First-principles data

RPBE//r2SCAN+rVV10 predicts that the etch step (*O)2Si(OH)2 + H2O(g) + H2O(g) → (*O)Si(OH)3 + *OH + H2O(g) (H2O breaking the Si-O back bond, with a second H2O as the proton's relay; once the site has reacted with 1 H2O) on α-quartz SiO<sub>2</sub>(10-10) with a vicinal silanol density of 7.6 nm⁻² (computational cell spanning 1.31 nm² in the surface plane) (remark: r2SCAN+rVV10 missed its lab check on barriers; a higher saddle may lie on the way) has an E(TS) − E(adsorbed reactants) of 1.88 eV, a transition-state energy relative to the separated reactants of 1.29 eV and a reverse barrier from the adsorbed products of 0.74 eV. r2SCAN+rVV10 gives the etch step (*Si)(*SiH)SiBr2 + HBr(g) → (*SiH)SiBr3 + *SiH (HBr breaking the Si-Si back bond; once the site has reacted with 1 HBr) on Si(110):H (1 H per top Si) (computational cell spanning 1.25 nm² in the surface plane) (remark: this method missed its lab check on barriers; a lower path may exist) an E(TS) − E(adsorbed reactants) of 1.84 eV, a transition-state energy relative to the separated reactants of 1.57 eV and an activation energy of the reverse reaction of 3.75 eV.